First-principles data

According to HSE06 on r²SCAN geometries, a Zn atom (bonded to 4 O at 1.94 to 2.09 Å) in amorphous phase of InGaZnO4 (3 K/ps quench) (defect-free, quenched sample 4) (remark: such values missed their lab check; a learned potential made the glass) has a ⁶⁷Zn quadrupolar coupling constant C_Q of 31.2 MHz.